Formula, Symmetry, Functional, Result
Na3Mn2O5, C2/m, r²SCAN+U, largest site-resolved magnetic moment 3.34 μ_B; saturation magnetisation μ_0M_s 0.00 T; FM stabilisation energy against the most favourable competing order -17 meV per magnetic atom
CsInBr4, I-4, hybrid DFT (HSE06), calculated min. direct gap 4.28 eV